an adlayer of SiCl on Ir(111), 1.03 nm² cell by rev-vdW-DF2 => work function of the adsorbate-covered surface at 3.9 per nm² 5.25 eV, adsorbate Bader charge, averaged over the adlayer, at 3.9 adsorbates/nm² 1.08 e, work function of the adsorbate-covered surface at 4.8 per nm² 5.19 eV, adsorbate Bader charge, averaged over the adlayer, at 4.8 adsorbates/nm² 1.07 e, work function of the adsorbate-covered surface at 6.8 per nm² 5.03 eV, adsorbate Bader charge, averaged over the adlayer, at 6.8 adsorbates/nm² 1.06 e
NiSi [Pnma], unsupported (100) film with a thickness of 0.77 nm, made, 12 atomic planes, both surfaces ending in Si 0.87 Å above the adjacent Ni plane as cut, ordered Cl overlayer adsorbed on the upper surface at a coverage of 5.4 atoms nm⁻² by RPBE on rescaled r2SCAN geometries (remark: this method missed its lab check on elements' work functions) => (Φ_top + Φ_bottom)/2 4.67 eV
pseudomorphic Al on Ag(100), 2 monolayers by r2SCAN+rVV10 => workfunction 4.54 eV, shortest distance between the first layer and substrate Ag atoms 2.79 Å, q_Bader per atom (first layer) 0.41 e, magnitude of the topmost atomic layer's Hirshfeld magnetic moment per atom (spin only) 0.00 Bohr magnetons
an adlayer of CH3C on Si-terminated TaSi2(10-12), 1.53 nm² cell by rev-vdW-DF2 => work function of the adsorbate-covered surface at 0.7 per nm² 4.81 eV, adsorbate Bader charge, averaged over the adlayer, at 0.7 adsorbates/nm² -1.65 e, work function of the adsorbate-covered surface at 2.6 per nm² 4.50 eV, adsorbate Bader charge, averaged over the adlayer, at 2.6 adsorbates/nm² -1.53 e, work function of the adsorbate-covered surface at 3.9 per nm² 4.28 eV, adsorbate Bader charge, averaged over the adlayer, at 3.9 adsorbates/nm² -1.55 e
NiAl [Pm-3m], unsupported (110) film with a thickness of 1.21 nm, made, slab of 6 atomic layers, ordered N adlayer (8.6 atoms/nm²) on the top surface by PBEsol on rescaled r2SCAN geometries (remark: this method missed its lab check on elements' work functions) => (Φ_top + Φ_bottom)/2 5.33 eV
single Ir adatom on suspended graphene containing a triple vacancy, adatom binding site, substrate supercell of 69 atoms by r2SCAN+rVV10 => work function of the face carrying the atom 4.96 eV
an adlayer of dmpd on Ru(10-11), 0.93 nm² cell, dmpd: 2,4-dimethylpentadienyl by rev-vdW-DF2 => work function of the adsorbate-covered surface at 1.1 per nm² 4.03 eV, adsorbate Bader charge, averaged over the adlayer, at 1.1 adsorbates/nm² -0.64 e, work function of the adsorbate-covered surface at 2.2 per nm² 3.48 eV, adsorbate Bader charge, averaged over the adlayer, at 2.2 adsorbates/nm² -0.70 e
initially bare Pt(111), after adsorbing 3.7 Br per nm², 0.80 nm² cell by RPBE//r2SCAN+rVV10 (remark: r2SCAN+rVV10 missed its lab check on level shifts; r2SCAN+rVV10's magnetism here may be an artefact) => work function (WF) 4.78 eV, work function change relative to the unmodified surface -0.72 eV
one Al atom on free-standing graphene with a four-atom hole (one C and its three neighbours), where it lands, in a periodic sheet of 68 atoms by r2SCAN+rVV10 => work function of the face carrying the atom 4.83 eV
adsorbed CH3 on the (111) surface of copper, simulation cell of 0.9 nm² in the surface plane by rev-vdW-DF2 => work function of the adsorbate-covered surface at 1.1 per nm² 4.67 eV, adsorbate Bader charge, averaged over the adlayer, at 1.1 adsorbates/nm² -0.30 e, work function of the adsorbate-covered surface at 3.3 per nm² 4.18 eV, adsorbate Bader charge, averaged over the adlayer, at 3.3 adsorbates/nm² -0.32 e, work function of the adsorbate-covered surface at 4.4 per nm² 4.01 eV, adsorbate Bader charge, averaged over the adlayer, at 4.4 adsorbates/nm² -0.33 e
single niobium atom on free-standing graphene with a divacancy whose 4 rim carbons each carry one H, adatom binding site, substrate supercell of 74 atoms by r2SCAN+rVV10 => work function of the face carrying the atom 4.12 eV
CH3C adlayer on the Si-terminated C54 TiSi2(111) surface, simulation cell of 1.36 nm² in the surface plane by rev-vdW-DF2 => work function of the adsorbate-covered surface at 8.8 per nm² 3.77 eV, adsorbate Bader charge, averaged over the adlayer, at 8.8 adsorbates/nm² -1.77 e
Mo3Al [Pm-3n], free-standing 0.43 nm thick (100) film, 3 atomic layers, both faces Al/Mo-terminated by PBEsol on rescaled r2SCAN geometries (remark: this method missed its lab check on elements' work functions) => WF 4.67 eV
adlayer of EtCp on Al-terminated RuAl(100), simulation cell of 1.07 nm² in the surface plane by rev-vdW-DF2 => work function of the adsorbate-covered surface at 3.7 per nm² 3.74 eV, adsorbate Bader charge, averaged over the adlayer, at 3.7 adsorbates/nm² -0.78 e
NbAs [I4_1md], unsupported (112) film with a thickness of 1.13 nm, made, 10 atomic planes, top and bottom surfaces differ, upper one terminated by Nb by r2SCAN meta-GGA (remark: this method missed its lab check on elements' work functions; magnetic here, unlike the bulk, perhaps spuriously) => (Φ_top + Φ_bottom)/2 4.16 eV
CN adlayer on the Si-terminated Mo3Si(110) surface, simulation cell of 1.35 nm² in the surface plane by rev-vdW-DF2 (remark: lies above a mixture of thinner and denser layers in rev-vdW-DF2) => work function of the adsorbate-covered surface at 3.0 per nm² 5.24 eV, adsorbate Bader charge, averaged over the adlayer, at 3.0 adsorbates/nm² -1.30 e
Mg on V(100) in pseudomorphic registry, 1 monolayer by r2SCAN+rVV10 (remark: the slab's magnetism may be an artefact) => workfunction 3.33 eV, shortest distance between the first layer and substrate V atoms 2.89 Å, q_Bader per atom (first layer) 1.13 e, magnitude of the topmost atomic layer's Hirshfeld magnetic moment per atom (spin only) 0.05 Bohr magnetons
N-covered Al(111) at a coverage of 10.9 N atoms/nm², starting from the clean surface, lateral cell area of 0.83 nm² by RPBE//r2SCAN+rVV10 (remark: a rebuilt layer, which a real surface needn't reach; r2SCAN+rVV10 missed its lab check on level shifts) => work function (WF) 3.79 eV, work function change relative to the unmodified surface -0.23 eV
MoP [P-6m2], unsupported (0001) film with a thickness of 0.8 nm, made, 5 atomic layers, Mo-terminated on both sides, ordered N adlayer of 5.5 atoms/nm² on the top surface by r2SCAN meta-GGA (remark: this method missed its lab check on elements' work functions) => (Φ_top + Φ_bottom)/2 4.47 eV
an adlayer of Cp on Mo/N-terminated β-Mo2N(001), 1.08 nm² cell by rev-vdW-DF2 => work function of the adsorbate-covered surface at 0.9 per nm² 3.79 eV, adsorbate Bader charge, averaged over the adlayer, at 0.9 adsorbates/nm² -0.77 e, work function of the adsorbate-covered surface at 1.9 per nm² 3.50 eV, adsorbate Bader charge, averaged over the adlayer, at 1.9 adsorbates/nm² -0.81 e, work function of the adsorbate-covered surface at 2.8 per nm² 3.63 eV, adsorbate Bader charge, averaged over the adlayer, at 2.8 adsorbates/nm² -0.72 e
pseudomorphic Cu film on the bare TiN(100) surface, 1 monolayer by r2SCAN+rVV10 => workfunction 5.01 eV, shortest distance between the first layer and substrate N atoms 1.95 Å, q_Bader per atom (first layer) -0.02 e, magnitude of the topmost atomic layer's Hirshfeld magnetic moment per atom (spin only) 0.00 Bohr magnetons, Ed − EF of the surface layer -2.34 eV
adlayer of atomic H on Si-terminated MnP-type RhSi(011) (axes b < a < c), simulation cell of 1.58 nm² in the surface plane by rev-vdW-DF2 => work function of the adsorbate-covered surface at 12.6 per nm² 5.13 eV, adsorbate Bader charge, averaged over the adlayer, at 12.6 adsorbates/nm² -0.30 e, work function of the adsorbate-covered surface at 15.2 per nm² 5.16 eV, adsorbate Bader charge, averaged over the adlayer, at 15.2 adsorbates/nm² -0.26 e, work function of the adsorbate-covered surface at 17.7 per nm² 4.93 eV, adsorbate Bader charge, averaged over the adlayer, at 17.7 adsorbates/nm² -0.25 e
Os [P6_3/mmc], unsupported Ø 0.96 nm nanowire with [2-1-10] axial orientation, made, 14-atom repeat unit by r2SCAN meta-GGA (remark: this method missed its lab check on elements' work functions; magnetic here, unlike the bulk, perhaps spuriously) => WF 4.97 eV
pseudomorphic Re film on the bare TiC(100) surface, 2-layer film by r2SCAN+rVV10 => workfunction 4.49 eV, shortest distance between the first layer and substrate C atoms 2.08 Å, q_Bader per atom (first layer) 0.18 e, magnitude of the topmost atomic layer's Hirshfeld magnetic moment per atom (spin only) 0.00 Bohr magnetons, Ed − EF of the surface layer -0.90 eV